Computed values

orthorhombic Tb3PSe2 [Immm, #71] by r2SCAN meta-GGA => formation energy -2.07 eV per atom
rhombohedral BiInSe3 [R3m, #160] by rev-vdW-DF2 => formation energy -0.44 eV per atom
tetragonal NiCdIn4 [I4/mcm, #140] by r2SCAN meta-GGA => formation energy -0.06 eV per atom
Ta3NbSe2 [P4mm] by rev-vdW-DF2 => formation energy -0.49 eV per atom